compound, system, functional, remark, "removal energy (at the easiest site found, with any ligands taken from the surface) [eV]"
"H-covered Si(111) at 15.6 H atoms/nm², starting from the clean (2×2) reconstruction with adatoms and rest atoms", "removal of one surface atom as SiH3(g), 1.53 nm^2 surface supercell", rev-vdW-DF2//r2SCAN+rVV10, "not checked against measurements; a rebuilt layer, which a real surface needn't reach; an upper bound", 2.83